monoclinic Fe$_{2}$Co$_{2}$Pd$_{3}$Ni [P2/m] ((001) plane strained biaxially by +1.6%) was studied in DFT (r2SCAN), where its magnetic moment equals 1.51 μ_B/atom.
Co2VSi [Fm-3m] was studied in RPBE, where its magnetic moment equals 0.75 μ_B/atom.
trigonal LaTiO$_{3}$ [P3m1] was studied in DFT-PBEsol, where its magnetic moment equals 0.20 μ_B/atom. As measured, LaTiO3 (phase not stated) has a saturation moment per atom of 0.0014 μB (4.2 K, weak ferromagnet).
monoclinic Ir$_{2}$NbMoO$_{8}$ [Pm] was studied in DFT (r2SCAN) (remark: doubtful), where its magnetic moment equals 0.08 μ_B/atom.
MgCoGeO4 [Imma] (+1% biaxial strain in the (010) plane, other dimensions held) was studied in hybrid DFT (HSE06), where its magnetic moment equals 0.00 μ_B/atom.
orthorhombic Eu$_{2}$Rh$_{5}$B$_{4}$ [Fmmm] was studied in PBE+U, where its magnetic moment equals 1.25 μ_B/atom.
Within LAK, MnFeGe [P63/mmc] (+1% biaxial strain in the (0001) plane, other dimensions held) is found to have a magnetic moment of 1.88 μ_B/atom.
Within DFT-PBEsol, cubic Fe$_{2}$CoNi [Fm$\bar{3}$m] is found to have a magnetic moment of 1.97 μ_B/atom.
tetragonal HfVO$_{4}$ [P$\bar{4}$m2] was studied in PBEsol+U, where its magnetic moment equals 0.17 μ_B/atom.
hexagonal LiRu$_{3}$Si$_{2}$ [P6/mmm] was studied in DFT-PBEsol, where its magnetic moment equals 0.17 μ_B/atom.
Within DFT-PBE, rhombohedral MnCoSn$_{2}$O$_{6}$ [R3] ((0001) plane strained biaxially by -1.2%) is found to have a magnetic moment of 0.19 μ_B/atom.
cubic La$_{2}$MnFeO$_{6}$ [Fm$\bar{3}$m] was studied in PBE+U, where its magnetic moment equals 0.84 μ_B/atom.